Computed values

compound & space group & system & theory & remark & result \\
\hline
amorphous In-Ga-Zn-O (In:Ga:Zn = 1:1:2) & - & O atom (bonded to 2 In and 2 Zn; 3.45 Å from the defect) at an O vacancy holding two H (charge +2; as one H on metal and a hydroxyl; the missing O was bonded to 1 In, 1 Ga and 2 Zn; nearest metals In at 2.0 Å, Zn at 2.2 Å, Zn at 2.4 Å, Ga at 2.6 Å and Zn at 3.5 Å) & HSE06 on r²SCAN geometries & such values missed their lab check; a learned potential made the glass; includes a lasting rearrangement of the glass & NQCC C_Q for ¹⁷O 4.28 MHz \\
amorphous In-Ga-Zn-O (In:Ga:Zn = 1:2:1) & - & O atom (bonded to 3 In; 3.04 Å from the defect) at interstitial H (charge -1; as a hydroxyl; nearest metals Ga at 2.3 Å, In at 2.4 Å, Ga at 2.6 Å, Zn at 2.6 Å and In at 2.6 Å) & r2SCAN meta-GGA & such values missed their lab check; a learned potential made the glass; metals trap two of the electrons, and in HSE06 such forms are almost never as stable as charge +1; includes a lasting rearrangement of the glass & NQCC C_Q for ¹⁷O 5.14 MHz; EFG asymmetry parameter η 0.51 \\
gaseous Si(NMe2)2(NEtMe)⁺ & - & singlet, cation of: bis(dimethylamido)(ethylmethylamido)silicon & ωB97X-D3(BJ) & - & stockholder (Hirshfeld) charge on Si 0.62 e; sum of Hirshfeld atomic charges within each NMe2 ligand 0.12 e; stockholder (Hirshfeld) charge on the ethyl(methyl)amido ligand 0.14 e \\
a-In-Ga-O (cation ratio In:Ga = 1:2) & - & O atom (bonded to 1 In and 2 Ga; 3.46 Å from the defect) at interstitial H (charge -1; as H on metal; nearest metals Ga at 1.5 Å, Ga at 2.2 Å, Ga at 2.8 Å, Ga at 3.1 Å and Ga at 3.7 Å) & r2SCAN meta-GGA & not checked against measurements; a learned potential made the glass; usually not the lowest form at this charge; includes a lasting rearrangement of the glass; without the cell's charged background, about 0.2 eV higher per unit of positive charge; with the core hole its sign may differ & initial-state O 1s binding energy relative to the average for oxygen in the defect-free film -0.15 eV; initial-state O 1s core-level binding energy shift relative to the same atom in the defect-free structure 0.04 eV \\
a free-standing (001) film of 6 cation layers cut from tetragonal (P42/nmc) ZrO2 & - & indexed on a 3.6 × 3.6 × 5.2 Å cell, with 2 HCl taken up on each face per 26 Å² cell & one-shot HSE06 on r²SCAN+rVV10 orbitals and geometries & not checked against measurements & surface formation energy (mean of both faces, relative to the crystal and free HCl at 0 K) -0.1 J m⁻²; energy with respect to the bulk monoclinic (P21/c) phase and isolated HCl at 0 K 74.2 meV per cation; relative energy of the parent bulk polymorph, referenced to bulk monoclinic P21/c 96.6 meV per cation; [E(slab + n HCl) − E(bare slab) − n E(HCl)]/n -1.091 eV \\
Nb & Im$\bar{3}$m, cubic & jump of one solute In atom into a neighboring Nb vacancy, 2.86 Å hop along (0.5, 0.5, 0.5) in fractional coordinates & DFT (PBEsol) & not checked against measurements & forward hop barrier 0.75 eV \\
polar orthorhombic Hf$_{0.75}$Zr$_{0.25}$O$_2$ (S.G. 29, Pca21), 3.12% O site vacancies, uncompensated & - & zero stress, single Hf$_{24}$Zr$_8$O$_{62}$ SQS, single domain, axis 1 ∥ long axis, axis 3 ∥ P (fluorite reference) & HSE06 hybrid DFT & not checked against measurements & piezoelectric strain coefficient d$_{33}$ -2.7 pm/V; piezoelectric strain coefficient d$_{31}$ -3.3 pm/V; piezoelectric strain coefficient d$_{32}$ -1.5 pm/V; piezoelectric strain coefficient d$_{15}$ -3.0 pm/V; piezoelectric strain coefficient d$_{24}$ 5.8 pm/V; effective thin-film piezoelectric constant d33,f, clamped in plane, along c -4.15 pm/V \\
gaseous W(CO)3(NH3) & - & name: amminetricarbonyltungsten & binary-encounter-Bethe (BEB) theory on Hartree-Fock orbitals with an ωB97M-V threshold & not checked against measurements; Hartree-Fock's electronic state may differ from DFT's & σ$_{ion}$ (total, electron impact, 50 eV) 16.8 Å²; σ$_{ion}$ (total, electron impact, 70 eV) 17.9 Å²; σ$_{ion}$ (total, electron impact, 100 eV) 17.7 Å²; σ$_{ion}$ (total, electron impact, 200 eV) 14.5 Å²; σ$_{ion}$ (total, electron impact, 500 eV) 8.74 Å²; σ$_{ion}$ (total, electron impact, 1000 eV) 5.36 Å² \\
amorphous In-Ga-Zn oxide (In:Ga:Zn = 3:1:1) & - & O atom (bonded to 1 In and 2 Ga; to 2 In and 2 Ga without the defect; 2.66 Å from the defect) at an O vacancy (charge 0; the missing O was bonded to 3 In and 1 Ga; nearest metals In at 2.1 Å, In at 2.1 Å, Ga at 2.2 Å, In at 2.4 Å and In at 2.6 Å) & LAK on r²SCAN geometries & such values missed their lab check; a learned potential made the glass; it may ionize in a larger cell & NQCC C_Q for ¹⁷O 4.32 MHz \\
(101) surface of α-cristobalite SiO$_2$ with a single-silanol density of 4.9 nm⁻² & - & Y atom (in Cl3H2HfO2Y; bonded to 2 O, and to 4 O of the surface) of the adsorbed product of the step Y-O-H* + HfCl4 → Y-O-HfCl3* + HCl (earlier: YCp3 binds at O-H and loses Cp as CpH, then H2O replaces the grafted group's Cp with OH, releasing CpH (twice)), adsorption density 0.61 nm⁻² & HSE06 ΔSCF on r²SCAN+rVV10 geometries & its lab check passed, but had no case like this; one OH had gained or lost an atom beforehand, which the equation doesn't show; its calibration, in a metal, may not carry over; the product may have lower forms; less sure for a transition metal in a compound & Y 3d5/2 core-level binding energy (CLBE, from the surface's pre-adsorption vacuum level, aligned to one measured peak) 163.71 eV \\
the aqueous cleavage of the B-N bond of B(NH2)(OH)-NHB(NH2)2 (a cluster model of boron nitride) by HF with H3O⁺ & - & 3 further explicit waters, etchant at 1 mol/L, its parts already together, associative path & LC-ωPBE-D3(BJ)/SMD//B3LYP-D4 & this method missed its lab check; the change with temperature is unreliable; probably overstates the barrier, as another protonated group would leave first; rough, as its top isn't a saddle & lg(k/s⁻¹) per bond from Eyring theory at 80 °C and c(preassociated etchant) = 1 mol/L 1.7 \\
EI fragmentation Rh(SiH$_3$)(CO)$_4$ + e⁻ → [CO]⁺ + Rh(SiH$_3$)(CO)$_3$ + 2e⁻ (gas phase) & - & - & PBE0-D3(BJ)//ωB97X-D3(BJ) & not checked against measurements & reaction threshold energy from thermochemistry at 0 K 14.83 eV \\
oxygen vacancy with 2 incorporated hydrogen atoms near the interface of amorphous HfO$_2$ on amorphous InGa$_3$Zn$_2$O$_8$ & - & d$_{int}$ = 5.8 Å (in a-HfO$_2$, from interface #1) & TASK & one site in one model; one charge is only metastable; the passivant doesn't stay bonded at the defect; the same calculation in HSE06 missed its lab check & thermodynamic transition level ε(+4/+3) relative to the valence band maximum of amorphous InGa$_3$Zn$_2$O$_8$ 4.34 eV \\
D019 MoIr$_3$ & - & - & r2SCAN meta-GGA & not checked against measurements & specific Sharvin conductance, (0001) plane 0.775 ×10¹⁵ S/m²; specific Sharvin conductance, (10$\bar{1}$0) plane 0.764 ×10¹⁵ S/m²; specific Sharvin conductance, (11$\bar{2}$0) plane 0.759 ×10¹⁵ S/m²; specific Sharvin conductance, (10$\bar{1}$1) plane 0.859 ×10¹⁵ S/m²; ballistic conductance per area, mean over all planes 0.818 ×10¹⁵ S/m² \\
reaction Ru(EtCp)(dmpd)* + O* → Ru(CH3C(CH2)CC(CH2)CH3)(EtCp)* + OH* on Ru(10-11) & - & dmpd: 2,4-dimethylpentadienyl & harmonic transition-state theory on optB88-vdW//rev-vdW-DF2 & the same calculation in rev-vdW-DF2 missed its lab check on barriers & log10 of the forward rate constant in site⁻¹ s⁻¹ at 200 °C and unit coverages -3.8; log10 of the forward rate constant in site⁻¹ s⁻¹ at 300 °C and unit coverages -0.8; log10 of the forward rate constant in site⁻¹ s⁻¹ at 400 °C and unit coverages 1.3; lg(k$_{rev}$/s⁻¹) at 300 °C, site-normalised, unit coverages -22.1 \\
gas-phase dissociation BiPh3⁺ → BiPh2⁺ + Ph & - & - & ωB97M-V//ωB97X-D3(BJ) & not checked against measurements & 0 K dissociation energy 1.79 eV \\
Mo & Im$\bar{3}$m, cubic & interstitial P, P at its preferred site, with 6 Mo in its coordination shell & r2SCAN meta-GGA & - & energy quantum of the softest of the three localised phosphorus vibrations with the host held fixed 50 meV; energy quantum of the second-highest of the three localised phosphorus vibrations with the host held fixed 50 meV; highest of the three localised-mode energies of phosphorus (frozen host) 74 meV \\
hydrogenated amorphous silicon carbonitride (SiCN:H) with 39% H (modelled as Si36N22C28H54) & - & one Cl2 molecule, at one cell's lowest site, centred 2.22 Å from the nearest atom of the undisturbed glass, closest contact Cl to H 2.43 Å, at rest & r²SCAN+rVV10 & the glass is a bond-switching model; for the intact gas, which may also react with the glass & net Bader charge on the molecule -0.18 e; separation of the bonded atoms in the molecule 2.041 angstrom; max. glass-atom displacement 0.92 angstrom; host strain energy 0.37 eV \\
free-standing fluorite (Fm-3m) CeO$_2$(111) slab with 8 cation layers & - & pristine surface & one-shot HSE06 on r²SCAN+rVV10 orbitals and geometries & not checked against measurements; the k-mesh can miss a band edge & E$_{vac}$ − E$_{VBM}$ averaged over both surfaces 7.18 eV \\
amorphous InGaZnO$_4$ with a low mass density of 5.53 g cm⁻³ & - & O atom (bonded to 1 In, 1 Ga and 2 Zn at 1.94 to 2.17 Å), non-defective cell, melt-quench realization 3 & r2SCAN meta-GGA & such values missed their lab check; a learned potential made the glass; the sign means little, as η is near 1 & NQCC C_Q for ¹⁷O 2.28 MHz; EFG asymmetry parameter η 0.99 \\
the gas-phase reaction SiCl(CH3)3 + Si(NH2)(OSiH3)3 → Si(CH3)3(NHSi(OSiH3)3) + HCl & - & second reactant: a molecular model of an amino group on oxide; surface modeled: silicon oxynitride & ωB97M-V//ωB97X-D3(BJ) & not checked against measurements & ΔH$_{rxn}$ at 298 K 34.1 kJ mol⁻¹; Gibbs free energy of reaction at 100 °C and 1 bar 50.7 kJ mol⁻¹; Gibbs free energy of reaction at 200 °C and 1 bar 56.0 kJ mol⁻¹; Gibbs free energy of reaction at 300 °C and 1 bar 61.4 kJ mol⁻¹; Gibbs free energy of reaction at 400 °C and 1 bar 66.8 kJ mol⁻¹ \\
HfCl$_4$ on chlorinated monoclinic HfO$_2$($\bar{1}$11) with 2.3 terminal and 6.9 bridging Cl per nm² & - & molecularly adsorbed at 0.76 per nm² & RPBE-D3//r²SCAN+rVV10 & not checked against measurements & adsorption energy E$_{ads}$ (negative = exothermic) -0.42 eV \\
reaction Sc(CH3CH(CH2)CH3)Cp2* → ScCp2* + CH3CH(CH2)CH3* on Al/Sc-terminated Al3Sc(111) & - & - & rev-vdW-DF2 & this method puts whole depositions too far uphill; a pose with a barely broken bond is lower & energy of reaction with all species adsorbed separately -0.66 eV \\
Al monovacancy on the Al termination of D022-type Al$_3$V(101) & - & bulk-truncated surface, most stable termination & r2SCAN meta-GGA & not checked against measurements; a lower form of the defect may exist; uses lower magnetic states in which it wasn't relaxed; this ideal face wouldn't be stable in equilibrium & Vineyard prefactor for hopping across [010] 21 THz; absolute value of the imaginary vibrational frequency at the transition state, across [010] 3.1 THz \\
borosilicate glass with four B for every 15 Si, containing one interstitial Cu atom & - & charge state +1, averaged over cells & HSE06 on r²SCAN geometries & not checked against measurements; the glass is a bond-switching model & migration barrier over 10 Å from the lowest-energy site 0.79 eV \\
Li⁺ formation with allyl radical loss by electron impact in the gas phase (e + Li(C3H5) → Li⁺ + C3H5 + 2e) & - & - & CCSD(T)//ωB97X-D3(BJ) & not checked against measurements & reaction threshold energy from thermochemistry at 0 K 7.53 eV \\
the gas-phase dissociative electron attachment e⁻ + iPrNH2 → iPr⁻ + NH2 & - & parent molecule: isopropylamine & r²SCAN-D4//ωB97X-D3(BJ) & not checked against measurements & reaction threshold energy from thermochemistry at 0 K 3.64 eV \\
wurtzite AlN with Ge on 12.5% of the cation sites and compensating vacancies on 4.17% of the cation sites & - & stress-free, one quasi-random Al40Ge6N48 cell & DFT-LDA & - & stiffened longitudinal acoustic velocity along c 10.03 km/s \\
CO adsorbed on Al-terminated RuAl(100) precovered with 5.6 I per nm² & - & 1.07 nm² cell & RPBE//rev-vdW-DF2 & the same calculation in rev-vdW-DF2 missed its lab check on clean surfaces; the surface itself rearranges & E$_{ads}$ (negative if bound) -0.44 eV; change in adsorbate binding energy from the clean surface (positive = weakened, negative = strengthened) 0.15 eV \\
gaseous AgBr & - & name: silver monobromide & CCSD(T)//ωB97X-D3(BJ) & includes a large, rough spin-orbit shift & vertical ionization energy 9.40 eV \\
gas-phase reaction Rh(allyl)(cod) + NH3 → Rh(NH2)(cod) + propene & - & cod: 1,5-cyclooctadiene & ωB97M(2)//PBE0-D3(BJ) & not checked against measurements & enthalpy of reaction at 298 K 122.6 kJ mol⁻¹ \\
gas-phase reaction Si(NMe2)3(NEtMe) → SiH(NMe2)3 + MeN=CHMe & - & - & transition-state theory on ωB97M-V//PBE0-D3(BJ) & not checked against measurements & base-10 logarithm of the high-pressure limiting rate constant (in s⁻¹) at 200 °C -22.1; base-10 logarithm of the high-pressure limiting rate constant (in s⁻¹) at 300 °C -16.0; base-10 logarithm of the high-pressure limiting rate constant (in s⁻¹) at 400 °C -11.7 \\